Calculated properties

## trigonal InGa$_2$P$_3$ (P3m1, #156), ε$_{biax}$ = -3.6% in the (11$\bar{2}$0) plane, all other strains zero
GFN1-xTB (tight binding) results
energy relative to the unstrained cell: 35.85 meV/atom
mean in-plane stress, positive in tension: -7.347 GPa